S$_{Se}$ (site 2 of 2) in MgGaAlSe$_2$Te$_2$ (space group P1, triclinic) (10% S doping) was studied in GW (G0W0 from PBE), where its calculated largest spacing between adjacent energy levels near the Fermi level equals 2.763 eV and its calculated energy gap between occupied and unoccupied states equals 2.763 eV.
Within DFT-PBEsol, the (11$\bar{2}$0) surface plane of Pb$_2$CdSnSe$_4$ (space group R3m, rhombohedral) (d$_{slab}$ = 8.4 Å) is found to have an E$_{surf}$ of 0.3 J/m².
Within SCAN+rVV10, CsTiTe$_2$ (space group C2/c, monoclinic) (remark: doubtful) is found to have a hole effective mass m$_h$* harmonically averaged over directions of 4.158 m_0.
The (1 0 1) surface plane of TaSn$_2$ (space group I4/mcm, tetragonal) (d$_{slab}$ = 10.8 Å) was studied in optB88-vdW, where its calculated energy band gap equals 0.0 eV.